At the DFT-HSE06 level, a vacancy on the N sublattice in monoclinic BeLiN [P2_1/c] shows a charge-state transition level (0/−) referenced to the VBM of 3.75 eV and a charge-state transition level (0/−) under the CBM of 0.15 eV.
At the r²SCAN+rVV10 with HSE06 band edges level, Cd on Te's site in Cd3BeTe4 [I-42m] shows a full width at half maximum of the emission band at room temperature for electron capture at charge +1 of 0.44 eV.
At the r²SCAN with HSE06 band edges level, a Sr antisite on the La site in tetragonal GaLaSrO4 [I4mm] shows a full width at half maximum of the emission band at room temperature for electron capture at charge 0 of 0.62 eV.
At the DFT-HSE06 level, F on S's site in 2H-MoS2 [P63/mmc] shows a zero-phonon line for electron capture in charge state +1 of 0.89 eV, a relaxation energy for electron capture in charge state +1 of 0.35 eV, a mean phonon energy Eph for capture of an electron by the +1 charge state of 22 meV, a Huang–Rhys factor S (lower bound, electron capture, q = +1) of 15.9, a classical energy barrier to non-radiative electron capture by the defect in charge state +1 of 0.21 eV and a free-to-bound emission peak (radiative electron capture, initial q = +1) of 0.54 eV.
At the DFT-HSE06 level, the (201) surface plane of orthorhombic Sb2S3 (top layer 2 Sb, then 2 S, 2 S, S (out of SbS), Sb (out of SbS), Sb, a half-occupied layer of S and 2 S, from the bulk band edges) shows an EA of 4.14 eV.
At the DFT-HSE06 level, interstitial Mn (Mn_{i}) diffusion in bixbyite In2O3 [Ia-3] (triply positive, unpaired electrons: 4) (remark: r2SCAN's barrier changed by +0.40 eV from the smaller supercell to the larger, so it may not be converged in the cell's size) shows an E_mig for 3D diffusion of 0.74 eV.
At the r²SCAN+rVV10 level, hexagonal ZnSr [P6_3/mmc] shows a mean atomic volume of 34.0 Å³/atom.
At the DFT-HSE06 level, the (101) surface plane of PbCl2-type BaBrCl (top layer Br, then Ba, from the bulk band edges) shows an EA of 1.73 eV.